Q: What does r2SCAN+D3(BJ) give for a (110) slab of CdCN2 (cadmium carbodiimide) (I-42d) (film thickness 10.3 Å)?
A: The conduction band minimum below the vacuum level is 3.60 eV.

Q: What does PBEsol give for a (10-11) slab of RaSb2O6 (P-31m) (film thickness 11.0 Å) (remark: doubtful: the cell isn't fully relaxed)?
A: The conduction band minimum below the vacuum level is 4.44 eV.